First-principles data

Crystal; Symmetry; System; Functional; Remark; Result
AlI3 on Al/Ni-terminated NiAl(110) with 1.2 iPr-amd nm⁻² preadsorbed; -; 1.64 nm² cell, iPr-amd: N,N'-diisopropylacetamidinate; optB88-vdW//rev-vdW-DF2; "the same calculation in rev-vdW-DF2 missed its lab check on clean surfaces; a bond is so stretched that an adsorbate may be little more than its pieces; an adsorbed state may be short-lived; it may split as it lands"; adsorption energy (negative if bound) -1.81 eV
HfO2/GaN(0001) interface with a nearby oxygen vacancy; -; interface 1, GaN (0001) (Ga face)/amorphous HfO2, d = 3.7 Å into the HfO2, site bonded to 3 Hf atoms; HSE06; "one site in one model; one charge is only metastable; the glass itself may hold the carrier; includes a wider rearrangement of the stack; not converged with the cell's size; a lower structure may be missing; this method missed its lab check"; "vertical level above valence band of GaN (charge +1 to +2) 2.38 eV; relaxation energy after the vertical transition (charge +1 to +2) 1.34 eV; mass-weighted displacement ΔQ between the charge states (+2/+1) 5.8 amu^½ Å"
beta-Si3N4; P63/m; Pd on Si's site, charge -1, spin 3/2, about Cs symmetry, nucleus: N with 2 Si at 1.66 to 1.67 Å and 1 Pd at 2.01 Å, 2.01 Å from the atom with the most spin, mean of 2 alike; PBEsol on HSE06 geometries; the ground state is unsure; "isotropic ¹⁴N hyperfine coupling a 7.88 MHz; axial ¹⁴N hyperfine coupling b (A∥ = a + 2b) 2.83 MHz; quadrupole coupling eQVzz/h of ¹⁴N -1.93 MHz; net spin on the atom (in its Voronoi cell) 0.253 electrons"
t-Te; -; Cr interstitial (Cr_i); HSE06; "an unsure finite-size correction; a lower state may be missing; spin-orbit coupling matters here, and is left out; less sure for a partly filled d or f shell; a charge may not be stable; this method missed its lab check"; transition level below conduction band (+2/+1) 0.46 eV
amorphous In-Zn-O with In:Zn = 5:1; -; "Zn atom (bonded to 4 O; to 5 O without the defect; 3.16 Å from the defect) at an O vacancy holding one H (charge -1; as H on metal; the missing O was bonded to 4 In; nearest metals In at 2.0 Å, In at 2.2 Å, In at 2.3 Å, In at 2.4 Å and Zn at 3.3 Å)"; HSE06 on r2SCAN geometries; "such values missed their lab check; a learned potential made the glass; it may ionize in a larger cell; metals trap two of the electrons, and in HSE06 such forms are almost never as stable as charge +1"; quadrupole coupling C_Q of ⁶⁷Zn 42.5 MHz
amorphous In-Zn oxide (In:Zn = 2:1); -; "O atom (bonded to 2 In and 2 Zn; 2.60 Å from the defect) at two interstitial H from a split H2 (charge 0; as one H on metal and a hydroxyl; the metals nearest to either H are Zn at 1.7 Å, In at 2.1 Å, In at 2.6 Å, In at 2.8 Å and In at 2.9 Å)"; LAK on r2SCAN geometries; "such values missed their lab check; a learned potential made the glass"; quadrupole coupling C_Q of ¹⁷O 1.07 MHz
amorphous Ga-Zn oxide (Ga:Zn = 1:5); -; O atom (bonded to 4 Zn at 1.83 to 2.02 Å), defect-free, quenched sample 7; HSE06 on r2SCAN geometries; "such values missed their lab check; a learned potential made the glass; the sign means little, as η is near 1"; quadrupole coupling C_Q of ¹⁷O -1.63 MHz
monoclinic ZrO2; P21/c; vacancy-Cl pair (V_O–Cl_O), charge +2, spin 1/2, on the O site with 3 Zr at a mean 2.09 Å and the O site with 3 Zr at a mean 2.09 Å, about C1 symmetry, nucleus: O with 4 Zr at 2.08 to 2.33 Å, 5.63 Å from the atom with the most spin; DD-PBE0 on HSE06 geometries; -; "isotropic ¹⁷O hyperfine coupling a -7.72 MHz; axial ¹⁷O hyperfine coupling b (A∥ = a + 2b) -1.10 MHz; quadrupole coupling eQVzz/h of ¹⁷O 0.94 MHz; net spin on the atom (in its Voronoi cell) 0.008 electrons"
amorphous InGaZnO4 with 6.9 OH/nm²; -; band of the Ga-O stretch of OH bonded to Ga and In (one mode per cell) at the reacting site before the step O-GaMe2* + H2O → O-GaMe(OH)* + CH4 (earlier: GaMe3 binds at O-H and loses Me as CH4), in-plane cell area of 1.2 nm²; rev-vdW-DF2; "not checked against measurements; one small patch, and a learned potential made the glass; less sure, as it couples to atoms that were held"; infrared intensity (per cell, field normal to the surface) 1.8 km/mol
Si(110) surface with each topmost Si atom bonded to one H atom; -; etch step (*Si)(*SiH)2Si(OH) + HF(g) → (*SiH)2SiF(OH) + *SiH (HF breaking the Si-Si back bond), simulation cell of 1.25 nm²; RPBE//r2SCAN+rVV10; r2SCAN+rVV10 missed its lab check on barriers; "activation barrier (from the adsorbed state) 2.03 eV; transition-state energy (relative to the separated reactants) 1.80 eV; reverse barrier 2.45 eV"
Al(CH3)2(a) + RhCl(CO)2(a) → Al(CH3)2Cl(a) + Rh(CO)2(a) on a Rh(211) surface; -; -; r2SCAN+rVV10//rev-vdW-DF2; "the same calculation in rev-vdW-DF2 missed its lab check; the slab's lower magnetic state isn't used; further bonds break past the saddle"; activation barrier from the separately adsorbed reactants 0.23 eV
a single Mo adatom at an A step (with a square microfacet) of Al(111); -; -; r2SCAN+rVV10; "this method missed its lab check on metal adatoms; one such structure, met by chance"; adsorption energy from the free atom, once it has entered or rearranged the surface -6.403 eV
cation-codoped polar orthorhombic HfO2 containing Y (6.25% of cation sites) and Ta (6.25% of cation sites); -; film orientation (001), biaxial strain -2%, one Hf28Y2Ta2O64 SQS, switching path: uniform, via tetragonal; r2SCAN; not checked against measurements; "switching barrier 91.7 meV per formula unit; energy of the reversed state relative to the start, with the dopants left in place -3.9 meV per formula unit; spontaneous polarization (half the charge switched along c) 57.9 μC/cm²"
interstitial H at the Σ5 (310)[001] symmetric tilt grain boundary in θ-CuAl2; -; solute concentration per unit boundary area: 2.2 nm⁻²; r2SCAN + Landauer transport; "this method missed its lab check on pure metals' clean boundaries; may include another fault beside the boundary; the solute hardly binds there; the solute's site lies off the boundary plane; may not be converged"; "specific resistance added to the clean boundary's 0.069 fΩ m²; specific resistance 0.571 fΩ m²; mean electron reflection probability 34.5 %; Landauer conductance per area 0.6051 ×10¹⁵ S/m²"
Ni(CH2CHCH2)2* → Ni(CH2CHCH2)(CH2CHCH)* + H* on Ni/Si-terminated NiSi(111) with 2.6 preadsorbed N(CH3)2 per nm²; -; in-plane cell area 1.16 nm²; harmonic transition-state theory on r2SCAN+rVV10//rev-vdW-DF2; "the same calculation in rev-vdW-DF2 missed its lab check on clean surfaces' barriers; the layer rearranges into a higher form than its reference, and a lower one may exist; any barrier to entering the layer is left out; may be too fast, as any rise to the separated fragments isn't counted"; log10 of the reaction probability per collision from the gas (300 °C, if the layer doesn't block it) 0.0
monoclinic HfO2; P21/c; Sc-In pair (Sc_Hf–In_Hf), charge -1, spin 1/2, about C1 symmetry, nucleus: In with 7 O at 2.10 to 2.40 Å, part of the defect, 2.4 Å from the atom with the most spin; r2SCAN on HSE06 geometries; a lower, rearranged state exists; "quadrupole coupling eQVzz/h of ¹¹⁵In 144 MHz; net spin on the atom (in its Voronoi cell) 0.001 electrons"
amorphous In-Ga-O with In:Ga = 1:1; -; "O atom (bonded to 3 In and 1 Ga; 3.62 Å from the defect) at an O vacancy (charge 0; the missing O was bonded to 2 In and 2 Ga; nearest metals Ga at 1.3 Å, In at 1.9 Å, In at 2.2 Å, Ga at 2.6 Å and Ga at 3.6 Å)"; HSE06 on r2SCAN geometries; "such values missed their lab check; a learned potential made the glass"; quadrupole coupling C_Q of ¹⁷O -4.11 MHz
BAs (F-43m) with Ge on 6.25% of the As sites (2.3×10²¹ cm⁻³); -; periodic array of neutral dopants, at the undoped r2SCAN lattice, no spin-orbit coupling; HSE06 on r2SCAN geometries; not checked against measurements; dopant scattering potential for holes (rms matrix element times cell volume, between states 0.93 Å⁻¹ apart and 0.52 eV from the band edge) 83 eV Å³
saddle point for acidic hydrolysis of the Hf-O bond in Hf(OH)3-OHf(OH)3, a cluster model of HfO2, by H3O⁺ in water; -; "4 further explicit waters, etchant at 1 mol/L, hydrolysis; at this point: Hf-O breaks"; ωB97M-V/SMD//B3LYP-D4; -; "Hf-O Wiberg bond order (bond to the leaving group) 0.08; intrinsic atomic orbital charge on the central Hf 1.81 e; intrinsic atomic orbital charge on the leaving O -0.81 e"
amorphous Ga-Zn oxide (Ga:Zn = 1:1); -; "O atom (neighbours Ga at 1.83 Å (which has 4 O), Ga at 1.84 Å (4 O), Zn at 2.08 Å (4 O); 2.72 Å from the defect) at interstitial H (charge -1; as H on metal; nearest metals Zn at 1.7 Å, Zn at 1.8 Å, Ga at 3.0 Å, Ga at 3.1 Å and Ga at 3.1 Å)"; r2SCAN; "such values missed their lab check; a learned potential made the glass; usually not the lowest form at this charge"; "quadrupole coupling C_Q of ¹⁷O 4.99 MHz; field-gradient asymmetry η 0.58"
reactant complex of the gas-phase ligand exchange InCl3 + Si(CH3)3(N(CH3)2) → In(N(CH3)2)Cl2 + SiCl(CH3)3; -; S = 0; PW6B95-D3(BJ)//ωB97X-D3(BJ); not checked against measurements; enthalpy at 298 K relative to the separated reactants -133.8 kJ/mol
HfZrO4; Pc; Al on Hf's site next to N on O's site, polar orthorhombic phase, Hf and Zr in alternate (001) planes, charge +1, spin 1/2, on the O site with 2 Hf and 1 Zr at a mean 2.11 Å, about C1 symmetry, nucleus: Zr with 7 O at 2.04 to 2.30 Å, 3.08 Å from the atom with the most spin; r2SCAN on HSE06 geometries; "the isotropic part lacks core polarization; in a test radical the isotropic part was over 25% off the all-electron value"; axial ⁹¹Zr hyperfine coupling b (A∥ = a + 2b) -2.41 MHz
amorphous In-Ga-O with In:Ga = 2:1; -; In atom (bonded to 5 O at 2.04 to 2.28 Å), quenched, defect-free, sample ID 8; HSE06 on r2SCAN geometries; "such values missed their lab check, which had only other elements; a learned potential made the glass"; quadrupole coupling C_Q of ¹¹⁵In -197 MHz
CF4 adsorbate on F-modified α-cristobalite SiO2(101) (F: 4.9 nm⁻²); -; adsorbed without dissociation, 0.61/nm²; r2SCAN+rVV10; -; "shortest nonbonded distance from adsorbate F to surface Si 3.32 Å; largest change in C-F bond length on adsorption 0.010 Å"